First-principles data

r²SCAN gives Gd3Pt4Si4 [Immm, orthorhombic] (remark: the magnetic order is undecided) a largest local moment of 7.10 Bohr magnetons, a saturation magnetisation μ_0M_s of 0.00 T, a magnitude of the spin polarization at the Fermi level of 0.0 % and an energy advantage of parallel spin alignment over the best alternative arrangement of -1 meV per magnetic atom.

r2SCAN+rVV10 predicts that K4WO4Te [Cm] has a ρ of 3.60 g/cm^3, a formation energy with respect to competing phases of 50 meV/atom and an E_coh per atom of 4.58 eV/atom.